{"compound": "W", "space_group": "Im-3m", "system": "substitutional nickel atom", "method": "DFT (PBEsol)", "remark": "this method missed its lab check", "isotropic elastic dipole (positive for lattice expansion) [eV]": -8.0}
{"compound": "rock-salt TiC", "space_group": "Fm-3m", "system": "silicon dopant on a carbon site", "method": "r2SCAN meta-GGA", "remark": "not checked against measurements", "isotropic elastic dipole (positive for lattice expansion) [eV]": 18.0}
{"compound": "zinc-blende InP", "system": "oxygen dopant on a phosphorus site, energetically preferred configuration in each charge state", "method": "r2SCAN meta-GGA", "isotropic elastic dipole in charge state +1 with the Fermi level at the VBM (positive for lattice expansion) [eV]": -8.4}
{"compound": "CsCl-type NiAl", "system": "chromium dopant on an aluminum site", "method": "RPBE", "remark": "not checked against measurements", "isotropic elastic dipole (positive for lattice expansion) [eV]": 1.0}
{"compound": "CaF2-type CoSi2", "system": "rhodium dopant on a cobalt site", "method": "RPBE", "remark": "not checked against measurements", "isotropic elastic dipole (positive for lattice expansion) [eV]": 7.3}
{"compound": "diamond cubic Si", "space_group": "Fd-3m", "system": "interstitial W, in its lowest form at each charge", "method": "r2SCAN meta-GGA", "one third of the trace of the isotropic elastic dipole tensor, Tr(P)/3, in the 0 charge state (positive if the defect expands the lattice) [eV]": 1.4}
{"compound": "osbornite (TiN)", "system": "cobalt dopant on a titanium site", "method": "RPBE", "remark": "not checked against measurements", "isotropic elastic dipole (positive for lattice expansion) [eV]": -1.1}
{"compound": "Cu", "space_group": "Fm-3m", "system": "Ir on Cu's site", "method": "DFT (PBEsol)", "remark": "this method missed its lab check", "isotropic elastic dipole (positive for lattice expansion) [eV]": 3.9}
{"compound": "zinc-blende SiGe", "space_group": "F-43m", "system": "boron dopant on a silicon site, ordered phase of the alloy, minimum-energy defect configuration at each q", "method": "r2SCAN meta-GGA", "remark": "the same atoms are lower as another defect; not checked against measurements", "isotropic elastic dipole in charge state -1 with the Fermi level at the VBM (positive for lattice expansion) [eV]": -9.1}
{"compound": "face-centered cubic Pt", "system": "substitutional nickel atom", "method": "RPBE", "remark": "the same calculation in PBEsol missed its lab check", "isotropic elastic dipole (positive for lattice expansion) [eV]": -5.4}
{"compound": "diamond-cubic Ge", "space_group": "Fd-3m", "system": "P on Ge's site next to P on Ge's site, in its lowest form at each charge", "method": "r2SCAN meta-GGA", "remark": "the pair may not be bound", "isotropic elastic dipole in charge state +2 with the Fermi level at the VBM (positive for lattice expansion) [eV]": -1.8}
{"compound": "Ni", "space_group": "Fm-3m", "system": "Cu on Ni's site", "method": "DFT (PBEsol)", "remark": "the same calculation in RPBE missed its lab check", "isotropic elastic dipole (positive for lattice expansion) [eV]": 1.2}
{"compound": "L12 Al3Sc", "system": "titanium dopant on a scandium site", "method": "DFT (PBEsol)", "remark": "not checked against measurements", "isotropic elastic dipole (positive for lattice expansion) [eV]": -3.8}
{"compound": "Al", "space_group": "Fm-3m", "system": "substitutional iridium atom", "method": "DFT (PBEsol)", "remark": "this method missed its lab check", "isotropic elastic dipole (positive for lattice expansion) [eV]": -5.2}
{"compound": "B2 RuAl", "system": "nickel dopant on a ruthenium site", "method": "DFT (PBEsol)", "remark": "not checked against measurements", "isotropic elastic dipole (positive for lattice expansion) [eV]": -3.5}
{"compound": "CaF2-type NiSi2", "system": "cobalt dopant on a nickel site", "method": "r2SCAN meta-GGA", "remark": "not checked against measurements", "isotropic elastic dipole (positive for lattice expansion) [eV]": -3.5}